- VFe₂NiPt₂ (I4mm, #107): DFT-r2SCAN (remark: doubtful: it includes the strain energy of another functional's geometry) formation enthalpy -0.33 eV/atom
- wurtzite-stannite Ag₂ZnGeS₄: DFT-HSE06 formation enthalpy -0.49 eV/atom [measured: Ag2ZnGeS4 (phase not stated): formation enthalpy -449.2 kJ/mol, or -0.582 eV/atom (298.15 K, from equilibrium with GeS, GeS2 and ZnS, extrapolated from about 500 K, EMF of galvanic cells)]
- Sn₃Pb (I4̄2d, #122): MS2 formation enthalpy 0.01 eV/atom
- FeTa₂O₆ (ferrous tantalate) (C2/m, #12): SOGGA (remark: doubtful: it includes the strain energy of another functional's geometry) formation enthalpy -2.32 eV/atom
- Pt₃PdCoNiSi₆ (Pm, #6): PET-OMat-S (machine-learned potential) formation enthalpy -0.51 eV/atom
- CsRb3Pt2Bi4 (Amm2): PET-OMat-S (machine-learned potential) formation enthalpy -0.32 eV/atom
- MoPd₂Si₃ (Pmc2₁, #26): vdW-DF2 (remark: doubtful: it includes the strain energy of another functional's geometry) formation enthalpy -0.15 eV/atom
- Ca₂Pb (dicalcium plumbide) (Pnma, #62): DFT (LDA) (remark: doubtful: it includes the strain energy of another functional's geometry) formation enthalpy -0.69 eV/atom [measured: formation enthalpy -212 kJ/mol (298 K)]
- VMnFeCo (F4̄3m, #216): AM05 (remark: doubtful: it includes the strain energy of another functional's geometry) formation enthalpy -0.05 eV/atom
- MgHg4STe2Se2 (Pm): PET-MAD-S 1.6 (machine-learned potential) formation enthalpy -0.42 eV/atom
- SrMg₂Rh (R3m, #160): DFT-PBEsol formation enthalpy -0.19 eV/atom
- chalcopyrite cadmium silicon diphosphide: DFT-HSE06 (remark: doubtful: it includes the strain energy of another functional's geometry) formation enthalpy -0.28 eV/atom [measured: formation enthalpy -108.8 kJ/mol]
- ScIr₂Ga₄ (R3̄m, #166): r²SCAN+D3(BJ)+SOC formation enthalpy -0.69 eV/atom
- Au₆Zn₈Ga (R3̄, #148): GAM (remark: doubtful: it includes the strain energy of another functional's geometry) formation enthalpy 0.03 eV/atom
- RbSc₅Te₄Se₄ (Cm, #8): DFT (LDA) (remark: doubtful: it includes the strain energy of another functional's geometry) formation enthalpy -1.53 eV/atom
- LaScO₂Se (Cmcm, #63): SevenNet-0 (machine-learned potential) formation enthalpy -3.02 eV/atom